First-principles data

Task: estimate the r²SCAN+rVV10 result for Bi2AuAgRb4 (C2/m, monoclinic).
Answer: atomic volume 38.1 Å^3/atom

Q: What does r2SCAN give for Ga2IrOsNb2Li2 (P-4m2, tetragonal)?
A: The atomic volume is 14.4 Å^3/atom.